First-principles data

r²SCAN+D3(BJ) run on Hf2ZrS4Se2 (P3m1), neutral S interstitial, 36-atom cell, from the pure elements finished: defect formation energy = 1.19 eV
HSE06 hybrid DFT run on TaV2 (P63/mmc), neutral Ta vacancy, 36-atom cell, Ta-rich (remark: doubtful: it includes the strain energy of another functional's geometry) finished: defect formation energy = 7.11 eV
GGA-PBEsol run on YNi3AlB (yttrium nickel aluminum boride) (P6/mmm), neutral antisite Al on the Y sublattice (Al_Y) (next to 6 B, 12 Ni and 2 Y), 36-atom cell, μi = μi(pure element) finished: defect formation energy = 1.42 eV
SOGGA run on ZrRh2Cu (P4/mmm), neutral Rh vacancy, 32-atom cell, from the pure elements (remark: doubtful: it includes the strain energy of another functional's geometry) finished: defect formation energy = 2.02 eV
PET-OMAD-S (machine-learned potential) run on intermetallic Pd4Au3Al (I4/mmm), neutral antisite Al on the Au sublattice (Al_Au) (next to 4 Al and 8 Pd), 32-atom cell, μi = μi(pure element) finished: defect formation energy = -2.24 eV
PET-OMat-S (machine-learned potential) run on Ga2Al2P3As (C2), neutral Ga vacancy, 32-atom cell, from the pure elements finished: defect formation energy = 4.15 eV
r2SCAN meta-GGA run on intermetallic CaMg14Hf (P4/mmm), neutral Mg monovacancy (V_Mg) (site 4 of 5), 32-atom cell, μi = μi(pure element) finished: defect formation energy = 1.46 eV
BEEF-vdW run on Ga4AsSb3 (P-4m2), neutral interstitial As (As_i), 32-atom cell, μi = μi(pure element) (remark: doubtful: it includes the strain energy of another functional's geometry) finished: defect formation energy = 2.98 eV
SCAN+rVV10 run on RbLiCdS2 (rubidium lithium cadmium sulfide) (I-4m2), neutral antisite Li on the Cd sublattice (Li_Cd), 25-atom cell, μi = μi(pure element) (remark: doubtful: it includes the strain energy of another functional's geometry) finished: defect formation energy = 0.25 eV
HSE06 hybrid DFT run on MgMoF5 (C2/c), neutral Mg vacancy, 28-atom cell, from the pure elements (remark: not the ground state; doubtful: it includes the strain energy of another functional's geometry) finished: defect formation energy = 6.25 eV
optB86b-vdW run on MgCdHgS3 (magnesium cadmium mercury sulfide) (Cm), neutral antisite Cd on the Mg sublattice (Cd_Mg) (site 2 of 2), 24-atom cell, μi = μi(pure element) (remark: doubtful: it includes the strain energy of another functional's geometry) finished: defect formation energy = 1.76 eV
r2SCAN meta-GGA run on intermetallic Cu9ZnGa2 (P4/mmm), neutral Cu monovacancy (V_Cu) (site 4 of 4), 48-atom cell, μi = μi(pure element) finished: defect formation energy = 0.85 eV
r²SCAN+SOC run on Zr5Rh2Pt (Fmmm), neutral Rh vacancy, 32-atom cell, from the pure elements (remark: doubtful: it includes the strain energy of another functional's geometry) finished: defect formation energy = 2.10 eV
HSE06 hybrid DFT run on Ba3CaRu2O9 (barium calcium ruthenium oxide) (P6_3/mmc), neutral interstitial Ca (Ca_i), 30-atom cell, μi = μi(pure element) (remark: not the ground state; doubtful: it includes the strain energy of another functional's geometry) finished: defect formation energy = -1.12 eV
r2SCAN meta-GGA run on Li2CdGe (lithium cadmium germanide) (Fm-3m), neutral antisite Cd on the Li sublattice (Cd_Li), 32-atom cell, μi = μi(pure element) (remark: doubtful) finished: defect formation energy = 0.91 eV
GGA-PBEsol run on Hf4MoC3N2 (R-3m), neutral C monovacancy (V_C) (next to 3 Hf and 3 Mo), 30-atom cell, μi = μi(pure element) finished: defect formation energy = 0.40 eV
SOGGA run on Co2HfCSi (Cmcm), neutral O interstitial (O_i), 30-atom cell, μi = μi(pure element) (remark: doubtful: it includes the strain energy of another functional's geometry) finished: defect formation energy = 0.20 eV
r²SCAN+rVV10 run on PdNiGe (P4/nmm), neutral Ge-on-Ni antisite, 24-atom cell, from the pure elements finished: defect formation energy = 3.11 eV
r²SCAN+rVV10 run on Zr6CoAs2 (zirconium cobalt arsenide) (P31m), neutral interstitial Co (Co_i), 27-atom cell, μi = μi(pure element) finished: defect formation energy = 1.63 eV
HSE06 hybrid DFT run on Sr2NbO4 (strontium niobium oxide) (I4/mmm), neutral Ar interstitial (Ar_i), 35-atom cell, μi = μi(pure element) (remark: doubtful: it includes the strain energy of another functional's geometry) finished: defect formation energy = 2.80 eV
GGA-PBEsol run on YCu6Ge2 (yttrium copper germanide) (P4/mmm), neutral Cu monovacancy (V_Cu) (14-fold site), 36-atom cell, μi = μi(pure element) finished: defect formation energy = 0.98 eV
PET-OMat-S (machine-learned potential) run on intermetallic Y2Pd2Ga3 (C2/m), neutral Pd monovacancy (V_Pd), 28-atom cell, μi = μi(pure element) finished: defect formation energy = 2.03 eV
SevenNet-l3i5+D3(BJ) (machine-learned potential) run on CaP2O4H4 (C2/c), neutral O monovacancy (V_O) (2-fold site), 44-atom cell, μi = μi(pure element) (remark: doubtful: it relaxed to a cell whose proportions differ from the given one's by over 8%) finished: defect formation energy = 4.27 eV
WC run on intermetallic CaPdGa11 (P-1), neutral Ga monovacancy (V_Ga) (10-fold site), 26-atom cell, μi = μi(pure element) (remark: doubtful: it includes the strain energy of another functional's geometry) finished: defect formation energy = 0.03 eV
r2SCAN meta-GGA run on intermetallic Ba2Pt3PdZn4 (P-4m2), neutral H interstitial (H_i), 30-atom cell, μi = μi(pure element) finished: defect formation energy = 0.23 eV
r2SCAN meta-GGA run on NbMo4SSe9, neutral Se monovacancy (V_Se) (site 2 of 5) in a sheet, 30-atom cell, μi = μi(pure element) finished: defect formation energy = 2.85 eV
GGA-PBEsol run on Ag6Mo2O7F3Cl (P3m1), neutral O monovacancy (V_O) (site 1 of 3), 38-atom cell, μi = μi(pure element) finished: defect formation energy = 2.86 eV
HSE06 hybrid DFT run on TiPdNiAl (F-43m), neutral Ni vacancy, 32-atom cell, from the pure elements (remark: doubtful: it includes the strain energy of another functional's geometry) finished: defect formation energy = 1.28 eV
MACE-MPA-0 (machine-learned potential) run on Cs2PbSn2Te4 (C2/m), neutral Sn-on-Te antisite (5-fold site), 27-atom cell, from the pure elements finished: defect formation energy = 1.84 eV
PET-MAD-S 1.6 (machine-learned potential) run on intermetallic La4Ga3Sn (Pmm2), neutral La monovacancy (V_La) (next to 5 Ga and 2 Sn), 32-atom cell, μi = μi(pure element) finished: defect formation energy = 2.71 eV
HSE06 hybrid DFT run on La2CN3Cl (Cmmm), neutral interstitial C (C_i), 28-atom cell, μi = μi(pure element) finished: defect formation energy = 2.29 eV
TM run on NaLaSe2 (R-3m), neutral La vacancy, 52-atom cell, from the pure elements (remark: doubtful: it includes the strain energy of another functional's geometry) finished: defect formation energy = 9.16 eV